Simulation summary

Cs/InSe monolayer with one upper-face Se monovacancy (one Cs atom, no substrate), at its adsorption site for approach from above, sheet supercell of 63 atoms by r²SCAN+rVV10 -> absolute HOMO level on the vacuum scale, atom side -3.91 eV, LUMO energy relative to the vacuum level on the atom's side -3.42 eV